Computed values

[ωB97X-D3(BJ)] gaseous ZrF4(py)⁻, doublet, anion of: tetrafluoro(pyridine)zirconium: net Hirshfeld charge on the Zr atom = 0.79 e, charge on each fluorine atom by Hirshfeld partitioning = -0.33 e, Hirshfeld charge on the pyridine ligand = -0.48 e, Hirshfeld spin population ρ_spin(Zr) = 0.05, Hirshfeld spin population on each F atom = 0.00, Hirshfeld spin population on the pyridine ligand = 0.94
[ωB97X-D3(BJ)] gaseous Zr(iPr)(OMe)3, name: isopropyltrimethoxozirconium: net Hirshfeld charge on the Zr atom = 0.80 e, q_Hirshfeld(iPr) = -0.17 e, charge on each OCH3 ligand (Hirshfeld) = -0.21 e
[ωB97X-D3(BJ)] gaseous ZrCl4(thf)⁺, doublet, cation of: tetrachloro(tetrahydrofuran)zirconium: net Hirshfeld charge on the Zr atom = 0.65 e, least positive chlorine partial atomic charge (Hirshfeld) = -0.09 e, most positive Hirshfeld charge on a single Cl atom = 0.07 e, Hirshfeld charge on the tetrahydrofuran ligand = 0.46 e, Hirshfeld spin population ρ_spin(Zr) = 0.01, lowest spin population on an individual chlorine atom from Hirshfeld analysis = 0.00
[ωB97X-D3(BJ)] gaseous ZrF4(NCMe), name: (acetonitrile)tetrafluorozirconium: net Hirshfeld charge on the Zr atom = 0.90 e, charge on each fluorine atom by Hirshfeld partitioning = -0.29 e, Hirshfeld charge on the acetonitrile ligand = 0.25 e
[ωB97X-D3(BJ)] gaseous ZrOF2⁻, doublet, anion of: difluorooxozirconium: net Hirshfeld charge on the Zr atom = 0.32 e, net Hirshfeld charge on the O atom = -0.59 e, charge on each fluorine atom by Hirshfeld partitioning = -0.36 e, Hirshfeld spin population ρ_spin(Zr) = 0.98, Hirshfeld spin population ρ_spin(O) = 0.00, Hirshfeld spin population on each F atom = 0.01
[ωB97X-D3(BJ)] gaseous Zr(NMe2)⁻, triplet, anion of: (dimethylamido)zirconium: net Hirshfeld charge on the Zr atom = -0.58 e, net charge on the dimethylamino ligand from Hirshfeld population analysis = -0.42 e, Hirshfeld spin population ρ_spin(Zr) = 1.94, Hirshfeld spin population of the NMe2 group = 0.06
[ωB97X-D3(BJ)] gaseous ZrCl3(OPh)⁻, doublet, anion of: trichloro(phenoxo)zirconium: net Hirshfeld charge on the Zr atom = 0.43 e, charge on each chlorine atom by Hirshfeld partitioning = -0.34 e, Hirshfeld charge on the phenoxo ligand = -0.40 e, Hirshfeld spin population ρ_spin(Zr) = 0.84, Hirshfeld spin population on each Cl atom = 0.04, Hirshfeld spin population on the phenoxo ligand = 0.04
[ωB97X-D3(BJ)] gaseous Zr(SiH3)Cl3, name: trichloro(silyl)zirconium: net Hirshfeld charge on the Zr atom = 0.56 e, Hirshfeld charge of the silyl group = -0.10 e, charge on each chlorine atom by Hirshfeld partitioning = -0.16 e
[ωB97X-D3(BJ)] gaseous ZrHF2, name: difluorohydridozirconium: net Hirshfeld charge on the Zr atom = 0.76 e, net Hirshfeld charge on the H atom = -0.20 e, charge on each fluorine atom by Hirshfeld partitioning = -0.28 e, Hirshfeld spin population ρ_spin(Zr) = 0.98, Hirshfeld spin population ρ_spin(H) = 0.00, Hirshfeld spin population on each F atom = 0.01
[ωB97X-D3(BJ)] gaseous Zr(NH2)(NMe2)2⁻, singlet, anion of: amidobis(dimethylamido)zirconium: net Hirshfeld charge on the Zr atom = 0.10 e, q_Hirshfeld(NH2 ligand) = -0.34 e, Hirshfeld group charge per coordinated dimethylamide = -0.38 e
[ωB97X-D3(BJ)] gaseous ZrH2Cl⁻, triplet, anion of: chlorodihydridozirconium (remark: a ground state's spin is unsure): net Hirshfeld charge on the Zr atom = -0.06 e, charge on each hydrogen atom by Hirshfeld partitioning = -0.28 e, net Hirshfeld charge on the Cl atom = -0.39 e, Hirshfeld spin population ρ_spin(Zr) = 1.90, Hirshfeld spin population on each H atom = 0.03, Hirshfeld spin population ρ_spin(Cl) = 0.04
[ωB97X-D3(BJ)] gaseous ZrCl2(OH)2, name: dichlorodihydroxozirconium: net Hirshfeld charge on the Zr atom = 0.77 e, charge on each chlorine atom by Hirshfeld partitioning = -0.22 e, net charge of each hydroxo group from Hirshfeld population analysis = -0.17 e
[ωB97X-D3(BJ)] gaseous ZrClBr3⁺, doublet, cation of: tribromochlorozirconium: net Hirshfeld charge on the Zr atom = 0.70 e, net Hirshfeld charge on the Cl atom = -0.05 e, least positive bromine partial atomic charge (Hirshfeld) = 0.01 e, most positive Hirshfeld charge on a single Br atom = 0.17 e, Hirshfeld spin population ρ_spin(Zr) = -0.01, Hirshfeld spin population ρ_spin(Cl) = 0.00
[ωB97X-D3(BJ)] gaseous ZrCp(OH)⁻, quartet, anion of: (cyclopentadienyl)(hydroxo)zirconium (remark: a ground state's spin is unsure): net Hirshfeld charge on the Zr atom = -0.09 e, Cp ligand charge (Hirshfeld) = -0.57 e, total Hirshfeld charge on the hydroxido ligand = -0.34 e, Hirshfeld spin population ρ_spin(Zr) = 2.37, Hirshfeld spin density on the cyclopentadienyl ligand = 0.59, integrated spin density on the OH ligand (Hirshfeld partitioning) = 0.04
[ωB97X-D3(BJ)] gaseous ZrCl(NMe2)2⁺, singlet, cation of: chlorobis(dimethylamido)zirconium: net Hirshfeld charge on the Zr atom = 0.97 e, net Hirshfeld charge on the Cl atom = -0.16 e, Hirshfeld group charge per coordinated dimethylamide = 0.09 e
[ωB97X-D3(BJ)] gaseous ZrCpMe2⁻, singlet, anion of: (cyclopentadienyl)dimethylzirconium (remark: a ground state's spin is unsure): net Hirshfeld charge on the Zr atom = 0.24 e, Cp ligand charge (Hirshfeld) = -0.48 e, charge per CH3 ligand (Hirshfeld) = -0.38 e
[ωB97X-D3(BJ)] gaseous ZrCl(OMe)⁻, doublet, anion of: chloro(methoxo)zirconium: net Hirshfeld charge on the Zr atom = -0.23 e, net Hirshfeld charge on the Cl atom = -0.41 e, charge on the MeO ligand from Hirshfeld population analysis = -0.36 e, Hirshfeld spin population ρ_spin(Zr) = 1.00, Hirshfeld spin population ρ_spin(Cl) = 0.01, Hirshfeld α − β electron population of the CH3O fragment = 0.00
[ωB97X-D3(BJ)] gaseous ZrF2(NMe2)2, name: bis(dimethylamido)difluorozirconium: net Hirshfeld charge on the Zr atom = 0.80 e, charge on each fluorine atom by Hirshfeld partitioning = -0.30 e, algebraically smallest sum of Hirshfeld atomic charges over one N(CH₃)₂ ligand = -0.11 e, highest Hirshfeld charge on an NMe2 ligand = -0.08 e
[ωB97X-D3(BJ)] gaseous ZrH3Cl⁺, doublet, rearranged, cation of: chlorotrihydridozirconium: net Hirshfeld charge on the Zr atom = 1.00 e, least positive hydrogen partial atomic charge (Hirshfeld) = -0.13 e, most positive Hirshfeld charge on a single H atom = 0.09 e, net Hirshfeld charge on the Cl atom = -0.04 e, Hirshfeld spin population ρ_spin(Zr) = 0.90, lowest spin population on an individual hydrogen atom from Hirshfeld analysis = 0.01
[ωB97X-D3(BJ)] gaseous ZrCl3(OCH2CF3), name: trichloro(2,2,2-trifluoroethoxo)zirconium: net Hirshfeld charge on the Zr atom = 0.70 e, charge on each chlorine atom by Hirshfeld partitioning = -0.18 e, Hirshfeld charge on the 2,2,2-trifluoroethoxo ligand = -0.15 e
[ωB97X-D3(BJ)] gaseous ZrHF⁻, doublet, anion of: fluorohydridozirconium: net Hirshfeld charge on the Zr atom = -0.38 e, net Hirshfeld charge on the H atom = -0.27 e, net Hirshfeld charge on the F atom = -0.35 e, Hirshfeld spin population ρ_spin(Zr) = 0.99, Hirshfeld spin population ρ_spin(H) = 0.01, Hirshfeld spin population ρ_spin(F) = 0.01
[ωB97X-D3(BJ)] gaseous ZrCl4(NCMe)⁺, doublet, cation of: (acetonitrile)tetrachlorozirconium: net Hirshfeld charge on the Zr atom = 0.68 e, least positive chlorine partial atomic charge (Hirshfeld) = -0.08 e, most positive Hirshfeld charge on a single Cl atom = 0.07 e, Hirshfeld charge on the acetonitrile ligand = 0.38 e, Hirshfeld spin population ρ_spin(Zr) = 0.01, lowest spin population on an individual chlorine atom from Hirshfeld analysis = 0.00
[ωB97X-D3(BJ)] gaseous ZrCp(NMe2)3, name: (cyclopentadienyl)tris(dimethylamido)zirconium: net Hirshfeld charge on the Zr atom = 0.59 e, Cp ligand charge (Hirshfeld) = -0.06 e, algebraically smallest sum of Hirshfeld atomic charges over one N(CH₃)₂ ligand = -0.20 e, highest Hirshfeld charge on an NMe2 ligand = -0.16 e
[ωB97X-D3(BJ)] gaseous ZrF4(AsH3)⁺, doublet, in loosely held pieces, cation of: (arsine)tetrafluorozirconium: net Hirshfeld charge on the Zr atom = 1.12 e, charge on each fluorine atom by Hirshfeld partitioning = -0.23 e, Hirshfeld spin population ρ_spin(Zr) = 0.01, lowest spin population on an individual fluorine atom from Hirshfeld analysis = 0.00, highest Hirshfeld atomic spin density on any F atom = 0.07
[ωB97X-D3(BJ)] gaseous Zr(OiPr)2⁻, doublet, anion of: diisopropoxozirconium: net Hirshfeld charge on the Zr atom = -0.17 e, Hirshfeld charge on each isopropoxo ligand = -0.42 e, Hirshfeld spin population ρ_spin(Zr) = 1.00, Hirshfeld spin population on each isopropoxo ligand = 0.00
[ωB97X-D3(BJ)] gaseous ZrH⁺, triplet, cation of: zirconium monohydride: net Hirshfeld charge on the Zr atom = 1.15 e, net Hirshfeld charge on the H atom = -0.15 e, Hirshfeld spin population ρ_spin(Zr) = 1.98, Hirshfeld spin population ρ_spin(H) = 0.02
[ωB97X-D3(BJ)] gaseous ZrCpH⁻, quartet, anion of: (cyclopentadienyl)hydridozirconium (remark: a ground state's spin is unsure): net Hirshfeld charge on the Zr atom = -0.10 e, Cp ligand charge (Hirshfeld) = -0.60 e, Hirshfeld partial charge on the terminal hydrogen bound to the central zirconium = -0.30 e, Hirshfeld spin population ρ_spin(Zr) = 2.35, Hirshfeld spin density on the cyclopentadienyl ligand = 0.63, net Hirshfeld spin population at the lone H ligand of the central Zr = 0.02